Crystal & Space group & System & Method & Remark & net μ$_{spin}$ per cell [μB] & Largest on-site spin moment [μB] \\
\hline
AlBN2 & P-4m2 & neutral Al vacancy, 32-atom cell & SCAN & - & 3 & 0.493 \\
AgMnPO4 & P-1 & Sn substituting for P (site 1 of 2), 1 in 4 & PBE & - & 18.99 & 4.489 \\
H2PbFe2As2O10 & C2/m & Pt substituting for Fe, 16.7% Pt & r2SCAN & not the ground state & 24 & 3.862 \\
WMo$_{3}$S$_{3}$Te$_{5}$ & No. 1 & fluorine-on-sulfur substitution (FS) (site 3 of 3), on 1 of 6 sublattice sites & PBE & - & 0.998 & 0.892 \\
InGa$_{2}$Al$_{3}$N$_{6}$ & No. 156 & magnesium-on-aluminum substitution (MgAl) (site 1 of 3), doped with 11.1% magnesium & PBEsol & doubtful & 0.001 & 0.000 \\
Ag$_{2}$Ti$_{3}$TeP$_{6}$O$_{24}$ & No. 146 & neutral titanium interstitial ($\mathrm{Ti_{i}}$), simulation box of 36 atoms & r2SCAN & - & 4 & 0.944 \\
Ga5AlP6 & P3m1 & neutral Ga-on-P antisite (site 2 of 6), 36-atom cell & r2SCAN+rVV10 & doubtful & 0.125 & 0.018 \\
Al$_{3}$GaO$_{6}$ & No. 8 & germanium-on-gallium substitution (GeGa), on 1 of 4 sublattice sites & PBE+D3(BJ) & - & 0.926 & 0.318 \\